triclinic Ba₅BeTa₂₄O₆₆ [P1], compare: mixture | PBEsol | Eg (PBEsol): 3.46 eV
HfTi2O6 [Fddd] | r2SCAN+rVV10 | K0: 199 GPa
rhombohedral Hg₃Bi₂Sb₂ [R3̄m] | r2SCAN+D4 | volume per atom: 30.1 A^3/atom
triclinic Cs₈Zn₁₁GeS₁₆ [P1], lithium replacing zinc (Li_Zn) | derived from HSE06, and from the study of a defect (r2SCAN, against HSE06's band edges, with one trapped carrier's self-interaction removed) | ΔE between dopant acceptor level EA and nearest band edge: 1.24 eV
triclinic Nb₅VO₁₅ [P1̄] | r2SCAN | density: 5.08 g/cm^3 | E_coh per atom: 6.59 eV/atom
cubic Hf₇TaC₈ [Fm3̄m] | r2SCAN | K0: 258 GPa
orthorhombic Co₂NiIr [Cmcm] | r2SCAN | K0: 250 GPa
tetragonal Ba₂LaZr₃AsO₈ [P4/nmm], hydrogen interstitial defect (Hᵢ) | the study of a defect in HSE06 (with r2SCAN's lattice and size correction) | HSE06 donor charge transition level below the conduction band minimum: 0.74 eV | HSE06 defect acceptor level above the VBM: 1.16 eV | HSE06 trap depth of the deepest defect level, relative to the nearest band edge: 0.74 eV | HSE06 formation energy of H_i⁺ at the VBM (H₂ gas reference): 0.22 eV
tetragonal Pb₄ZnBeSi₄O₁₄ [P4̄] | DD-r2SCANH with spin-orbit coupling | minimum direct energy gap less the fundamental gap with the dielectric-dependent hybrid DD-r²SCANH: 0.07 eV
hexagonal RuOF₂ [P6/mmm] | r2SCAN | rigidity modulus: 33 GPa | Young modulus: 80 GPa
tetragonal Ta₃Co₂Hg₂ [I4/mmm] | r2SCAN | calculated band gap: 0.00 eV
tetragonal TcAl [P4/mmm] | r2SCAN | density: 7.27 g/cm^3 | energy above the convex hull of competing phases: 198 meV/atom | E_coh per atom: 5.22 eV/atom | density of states at the Fermi level: 0.53 per eV per atom
hexagonal Y₅Ge₃(112̄2) slab [P6₃/mcm] | r2SCAN+rVV10 | surface energy per unit area: 1.39 J m⁻²
orthorhombic RaBaWO₅ [Pnma] | HSE06 | calculated band gap: 4.21 eV
tetragonal PdSiSe₃(110) slab [P4/mnc], slab: large | the study of adsorption in HSE06 (starting from r2SCAN+rVV10's structures) | E_ads of CO (HSE06): -0.27 eV
triclinic Hf₇O₈N₄ [P1̄] | r2SCAN | volume per atom: 12.0 A^3/atom
Cr2C [Pnnm], (110) surface | r2SCAN | surface energy per unit area: 2.35 J m⁻²
trigonal Mg₅Zn₃Ta₄O₁₈ [P3] | HSE06 | calculated minimum direct band gap: 5.43 eV | calculated SOC-corrected band gap: 5.39 eV
orthorhombic Hf₂AlC [Cmcm] | r2SCAN | density: 10.32 g/cm^3 | E_coh per atom: 6.74 eV/atom | density of states at the Fermi level: 0.281 per eV per atom; vs observed: Hf2AlC (P63/mmc): density = 9.94 g/cm³ (theoretical density from lattice parameters)
hexagonal Mg₃Ti₄N₂ [P6₃/mmc] | r2SCAN | density: 3.51 g/cm^3 | energy above the convex hull of competing phases: 59 meV/atom | E_coh per atom: 4.63 eV/atom | density of states at the Fermi level: 0.54 per eV per atom
monoclinic As₂SeS₂ [C2/m] | r2SCAN+rVV10 | density: 4.26 g/cm^3 | energy above the convex hull of competing phases: 47 meV/atom | E_coh per atom: 3.12 eV/atom
tetragonal Ba₃Cu₂In₂O₅Se₂(105) slab [I4/mmm] | r2SCAN | surface energy per unit area: 0.69 J m⁻²
Sb2As2OSe2S3 [P21] | r2SCAN+D4 | formation enthalpy: -0.39 eV/atom
LuGeSe3 [P-31c], (0001) surface | r2SCAN+rVV10 | surface energy per unit area: 0.14 J m⁻²